Simulation summary

Q: What does MACE-MPA-0 (machine-learned potential) give for SnAuAg₂ (Pmm2)?
A: The volume is 20 Å³ per atom.

Q: What does PET-OMat-S (machine-learned potential) give for SrMnCO2 (Pmmm) (-1% uniaxial strain along [100])?
A: The volume is 12 Å³ per atom.